Calculated properties

C adatom on bare RuAl(110) / rev-vdW-DF2 (remark: not checked against measurements) / E_b of the adatom relative to the free atom (negative = bound): -7.532 eV
a single Mg adatom on bare InP(110) / HSE06+D3(BJ)//r2SCAN+rVV10 (remark: the same calculation in r2SCAN+rVV10 missed its lab check on metal adatoms; the adatom is metastable, as it's lower once it enters or rearranges the surface) / E_b of the adatom relative to the free atom (negative = bound): -1.758 eV
Ti adatom on Al(110) / PBEsol (remark: the same calculation in r2SCAN+rVV10 missed its lab check on metal adatoms; the adatom is metastable, as it's lower once it enters or rearranges the surface) / E_b of the adatom relative to the free atom (negative = bound): -4.943 eV
Y adatom on Fe(100) / r2SCAN+rVV10 (remark: this method missed its lab check on metal adatoms) / E_b of the adatom relative to the free atom (negative = bound): -4.195 eV
single cobalt adatom on Mo(110) whose surface layer is a quarter Pt / RPBE (remark: the same calculation in r2SCAN+rVV10 missed its lab check on metal adatoms; functionals disagree on its spin; the added element's arrangement is assumed) / E_b of the adatom relative to the free atom (negative = bound): -3.890 eV
C (isolated adatom) on TaN (cubic phase, bare (100) surface, distorted) / r2SCAN+rVV10 (remark: not checked against measurements; the adatom is metastable, as it's lower once it enters or rearranges the surface; the slab's magnetism may be an artefact; a soft, vacancy-free slab, unlike the real crystal) / E_b of the adatom relative to the free atom (negative = bound): -7.297 eV
a single W adatom on Ru(0001) with a quarter monolayer of O / RPBE (remark: the same calculation in r2SCAN+rVV10 missed its lab check on metal adatoms; the adatom is metastable, as it's lower once it enters or rearranges the surface; the added element's arrangement is assumed) / E_b of the adatom relative to the free atom (negative = bound): -7.521 eV
a single W adatom on Cu(100) with W in a quarter of its top layer / PBEsol (remark: the same calculation in r2SCAN+rVV10 missed its lab check on metal adatoms; a lower site may have been missed; the adatom is metastable, as it's lower once it enters or rearranges the surface; the adatom is partly embedded, or the surface buckles under it; the added element's arrangement is assumed) / E_b of the adatom relative to the free atom (negative = bound): -7.582 eV
single Co adatom on one layer of pseudomorphic Rh on Ir(111) / PBEsol (remark: the same calculation in r2SCAN+rVV10 missed its lab check on metal adatoms; the added element's arrangement is assumed) / E_b of the adatom relative to the free atom (negative = bound): -4.365 eV
Ir/1T-SnS2 monolayer (single adatom) / PBEsol (remark: the same calculation in r2SCAN+rVV10 missed its lab check on metal adatoms) / E_b of the adatom relative to the free atom (negative = bound): -6.767 eV
a single Zn adatom on bare TaC(100) / RPBE (remark: the same calculation in r2SCAN+rVV10 missed its lab check on metal adatoms) / E_b of the adatom relative to the free atom (negative = bound): -0.164 eV
Bi adatom on W(100) / RPBE (remark: the same calculation in r2SCAN+rVV10 missed its lab check on metal adatoms) / E_b of the adatom relative to the free atom (negative = bound): -4.160 eV